[LDA on r²SCAN+rVV10 geometries] a free-standing (110) film of 6 cation layers cut from tetragonal (P42/nmc) HfO2, indexed on a 3.6 × 3.6 × 5.2 Å cell, with 2 × (O replaced by NH) on each face per 26 Å² cell (remark: not checked against measurements; it may have no barrier to the lower form; only metastable): specific surface energy (mean of both faces, relative to the crystal and free NH3 and H2O at 0 K) = 3.36 J/m^2, relative energy (references: monoclinic P21/c bulk, free NH3 and free H2O, 0 K) = 1023.4 meV per cation